## non-crystalline Ga-Zn oxide of metal composition Ga:Zn = 5:1, O atom (bonded to 2 Ga and 1 Zn; 3.53 Å from the defect) at an O vacancy holding one H (charge -1; as H on metal; the missing O was bonded to 2 Ga and 1 Zn; nearest metals Ga at 1.6 Å, Ga at 1.6 Å, Zn at 2.3 Å, Ga at 2.9 Å and Ga at 3.1 Å)
HSE06 on r2SCAN geometries results
remark: such values missed their lab check; a learned potential made the glass; metals trap two of the electrons; the sign means little, as η is near 1
¹⁷O QCC (C_Q): 5.01 MHz

## orthorhombic ScSi (space group Cmcm, #63), Vac_Sc-Cᵢ associate, in a hole beside the vacant site
r2SCAN + defect scattering theory results
remark: not checked against measurements; probably only metastable against splitting into two defects
orientationally averaged specific residual resistivity (dilute limit): 68.7 μΩ cm per at.%
specific residual resistivity along the a axis (dilute limit): 115 μΩ cm per at.%
b-axis residual resistivity per atomic percent in the dilute limit: 73.8 μΩ cm per at.%
c-axis residual resistivity per atomic percent in the dilute limit: 17.0 μΩ cm per at.%

## gaseous IrO2Cl2, name: dichlorodioxoiridium
binary-encounter-Bethe (BEB) theory on G0W0 levels//ωB97X-D3(BJ) results
remark: not checked against measurements
total electron-impact ionization cross section at 12 eV: 0.203 Å²
total electron-impact ionization cross section at 15 eV: 1.48 Å²
total electron-impact ionization cross section at 20 eV: 4.62 Å²
total electron-impact ionization cross section at 30 eV: 9.18 Å²
total electron-impact ionization cross section at 50 eV: 13.3 Å²
total electron-impact ionization cross section at 70 eV: 14.3 Å²

## clean α-Al₂O₃(0001), O atom (bonded to C, and to Al of the surface) of intact adsorbed HCHO, surface coverage 0.73 nm⁻²
HSE06 ΔSCF on r2SCAN+rVV10 geometries results
remark: not checked against measurements
ΔBE(O 1s) vs. O bonded to C in HCHO(g): -3.31 eV

## cubic TiN (223) surface (space group Fm3̄m, #225), unreconstructed, Ti-terminated (111) terraces, 2nd most stable step-edge termination (PBEsol, μ halfway between the elemental limits), lowest-coordinated atom Ti (CN = 3), +0.33 N per period vs. bulk-plus-terrace stoichiometry
RPBE on rescaled PBEsol geometries results
remark: not checked against measurements
γ_surf (chemical potentials midway between the pure elements' limits): 2.90 J/m²

## amorphous Al₂O₃ film on amorphous InGa₃Zn₂O₈, N on O's site with added H (charge 0; 1.0 Å into the amorphous InGa3Zn2O8 from the interface; nearest its centre are H at 0.5 Å, N at 0.5 Å and Ga at 2.1 Å) in a stack
PBEsol on HSE06 geometries results
remark: atoms' shifts narrowly missed their lab check; one small model of the interface
defect-induced ΔE_B(O 1s) (initial state, one atom 3.1 Å from the defect center, lower of 2 distinct values there): -0.16 eV
initial-state contribution to the defect-induced O 1s binding-energy shift ΔE_B of an individual atom 3.1 Å from the defect center (algebraically higher of 2 distinct shifts at that distance): 0.03 eV
defect-induced initial-state Ga 2p core-level shift for one atom 3.2 Å from the defect center: 0.02 eV
defect-induced initial-state Al 2p core-level shift for one atom 3.2 Å from the defect center: 0.04 eV
defect-induced ΔE_B(O 1s) (initial state, one atom 3.3 Å from the defect center, lower of 2 distinct values there): -0.08 eV
initial-state contribution to the defect-induced O 1s binding-energy shift ΔE_B of an individual atom 3.3 Å from the defect center (algebraically higher of 2 distinct shifts at that distance): 0.03 eV

## amorphous In-Ga oxide (In:Ga = 1:5), O atom (bonded to 1 In and 2 Ga; 2.97 Å from the defect) at an O vacancy (charge 0; the missing O was bonded to 1 In and 2 Ga; nearest metals Ga at 1.4 Å, In at 2.0 Å, Ga at 2.7 Å, Ga at 2.9 Å and Ga at 3.3 Å)
r²SCAN results
remark: not checked against measurements; a learned potential made the glass; with the core hole its sign may differ
O 1s binding energy shift without final-state effects, relative to the O average in the defect-free film: -0.74 eV
initial-state chemical shift of the O 1s XPS binding energy from the same atom's defect-free value: -0.46 eV

## monoclinic HfO₂, Si_Hf-Nb_Hf associate, charge -1, spin 1, about C1 symmetry, nucleus: Hf with 7 O at 2.05 to 2.27 Å, 3.46 Å from the atom with the most spin
DD-PBE0 on HSE06 geometries results
remark: hardly checked against measurements for such a metal; the isotropic part lacks core polarization
¹⁷⁷Hf isotropic hyperfine parameter a_iso: 5.37 MHz
dipolar ¹⁷⁷Hf hyperfine coupling constant T (A∥ = a_iso + 2T): -0.15 MHz

## Ni(acac) adsorbed on Al-terminated Ni2Al3(10-11), acac: acetylacetonate
rev-vdW-DF2 results
minimum adsorbate–surface Ni–Al distance: 2.31 Å
minimum adsorbate–surface C–Al distance: 2.51 Å
minimum adsorbate–surface O–Al distance: 1.81 Å
maximum Ni-C bond length within the adsorbate: 2.12 Å
longest intra-adsorbate C-C bond length: 1.50 Å
maximum C-O bond length within the adsorbate: 1.43 Å

## InGaZnO₄ in the amorphous phase, In atom (bonded to 6 O; 3.84 Å from the defect) at an O vacancy holding one H (charge -1; as H on metal; the missing O was bonded to 2 Ga and 1 Zn; nearest metals Ga at 1.5 Å, Ga at 1.5 Å, Zn at 2.0 Å, Zn at 3.8 Å and In at 3.8 Å)
HSE06 on r2SCAN geometries results
remark: such values missed their lab check, which had only other elements; a learned potential made the glass; metals trap two of the electrons, and in HSE06 such forms are almost never as stable as charge +1
QCC C_Q for In-115: 270 MHz

## a Ga vacancy near the interface of Al2SiO5 on GaN(0001), 6.1 Å into the GaN from interface 1, the Ga face, (0001), of GaN against Al2SiO5, at a site bonded to 4 N
TASK results
remark: one site in one model; one charge is only metastable; the defect moves or rebonds away from this site; a broken-symmetry spin state; the same calculation in HSE06 missed its lab check
defect transition level (+2/+1) above E_V of GaN: -0.02 eV

## hexagonal TaB₂ (space group P6/mmm, #191), vacancy-mediated Bi diffusion, on the Ta sublattice, in a pair with one Ta vacancy
PBEsol on r2SCAN geometries results
remark: not checked against measurements; activation energies built on it missed their lab check
barrier to migration parallel to the (001) plane: 6.16 eV
upper bound on the migration barrier for three-dimensional diffusion: 7.90 eV
energy of the highest solute–vacancy exchange transition state above the lowest-energy solute–vacancy pair: 2.35 eV

## cubic Cu (space group Fm3̄m, #225), brittle cleavage along a (111) sheet of Ag solutes occupying Cu lattice sites, 1 Ag per 3 primitive in-plane unit cells (planar density 6.03 × 10¹⁴ cm⁻²), electrically neutral cell, fracture plane between layers initially 2.06 Å apart
r2SCAN+rVV10 on r2SCAN geometries results
remark: the same calculation in r2SCAN missed its lab check
relaxed ΔW_sep per Ag atom (bulk-to-surface E_seg, negative if embrittling): -0.54 eV
relaxed (W_sep − W_sep,pure)/W_sep,pure: -14.0 %

## P42/mnm SnO₂ with [I_O] = 1.1×10²¹ cm⁻³ (2.08% of O sites), neutral dopant array, unrelaxed cell (undoped r2SCAN lattice), site symmetry m, SOC off
r²SCAN results
remark: not checked against measurements; another form is close in energy, and other methods may prefer it
energy shift upon doping of the lowest component of the split valence band maximum: -0.146 eV
spectral weight (SW) of the lowest of the levels split from the top of the valence band: 60 %
energy shift upon doping of the second-lowest component of the split valence band maximum: 0.039 eV
weight of the second-lowest split VBM level in the spectral function: 13 %
ΔE on doping of the third-lowest level into which the VB edge splits: 0.225 eV
weight of the third-lowest level split from the VBM: 15 %

## the gas-phase abstraction Ru(Me-amd)2(CO)2 + OH → Ru(CH3NC(CH2)NCH3)(Me-amd)(CO)2 + H2O, Me-amd: N,N'-dimethylacetamidinate
PW6B95-D3(BJ)//ωB97X-D3(BJ) results
remark: the same calculation in ωB97M-V missed its lab check on transition metals' reaction enthalpies
molar reaction enthalpy Δ_rH at T = 298 K: -94.7 kJ/mol

## gaseous Ti(MeCp)F3, name: trifluoro(methylcyclopentadienyl)titanium
G0W0@ωB97X-D3(BJ)//ωB97X-D3(BJ) results
remark: not checked against measurements
binding energy of occupied level 1 counted down from the HOMO, degenerate levels counted once: 9.7 eV
binding energy of occupied level 2 counted down from the HOMO, degenerate levels counted once: 9.9 eV
binding energy of occupied level 3 counted down from the HOMO, degenerate levels counted once: 13.3 eV
binding energy of occupied level 4 counted down from the HOMO, degenerate levels counted once: 13.7 eV
binding energy of occupied level 5 counted down from the HOMO, degenerate levels counted once: 13.7 eV
binding energy of occupied level 6 counted down from the HOMO, degenerate levels counted once: 13.8 eV